First-principles data

crystal  symmetry  method  result
BiNiO2F  Cc  r²SCAN  crystal density 8.29 g/cm³; signed distance to the hull of all other phases (positive above) 86 meV per atom; cohesive energy (E_coh) 4.25 eV/atom
ordered Hf0.2Ti0.8Se2  P-3m1  r2SCAN+rVV10  crystal density 5.66 g/cm³; signed distance to the hull of all other phases (positive above) 12 meV per atom; cohesive energy (E_coh) 4.90 eV/atom; N(EF) 0.12 per eV per atom